DFT results

When an O atom (neighbours Ga at 1.87 Å (which has 4 O), Ga at 1.91 Å (3 O), Ga at 1.95 Å (5 O); 3.55 Å from the defect) at an O vacancy (charge 0; the missing O was bonded to 4 Ga; nearest metals Ga at 2.0 Å, Ga at 2.1 Å, Ga at 2.3 Å, Ga at 2.3 Å and Ga at 3.1 Å) in Ga2O3 in the amorphous phase is calculated with r²SCAN ΔSCF (remark: not checked against measurements; a learned potential made the glass), the core-level O 1s binding-energy shift (relative to its element's mean in the defect-free film) is -0.28 eV.